Calculated properties

| compound | symmetry | case | functional | result |
|---|---|---|---|---|
| Pd2AuSn4 | C2/m | (110) surface, 3.7 Å film | PBEsol | computed E_g 0.00 eV |
| Rb2P2MnS6 | P21/c | - | r2SCAN | computed E_g 2.03 eV |
| Ag2CdSnS2Se2 | C2 | - | rev-vdW-DF2 | computed HOMO-LUMO gap 0.015 eV |
| ScTe2 | C2/m | - | r2SCAN | computed E_g 0.00 eV |
| Ag3Sn4 | C2/m | (001) facet, thickness t = 11.1 Å | r2SCAN+SOC | D(E) averaged from about 0.2 eV below to about 0.2 eV above E_F 0.339 states/eV per atom |
| HgP2 | Cm | - | PET-OMat-S (machine-learned potential) | lowest zone-center optical phonon frequency (negative if imaginary) 17.41 cm^-1 |
| Fe6GaGe | P-6m2 | neutral N interstitial, 24-atom cell | AM05 | D(E) averaged from about 0.4 eV below to about 0.4 eV above E_F 0.882 states/eV per atom; near-E_F spin polarization -30.07 %; total magnetic moment per cell 36.67 μB; maximum atom-resolved spin moment 2.244 μB |
| Ba2ZnGa4Ge3 | P-4m2 | neutral Zn_Ge (4-fold site), 30 atoms/cell | r2SCAN | mean radial displacement of the defect's first coordination shell (positive outward) -0.037 Å; maximum atomic displacement in the host lattice 0.082 Å |